Simulation summary

compound, symmetry, case, method, average lateral strain [%]
trigonal ordered Mg₀.₂₅Zn₀.₇₅O, P3m1, +1.5% axial strain in the [0001] direction, DFT-r2SCAN, -0.516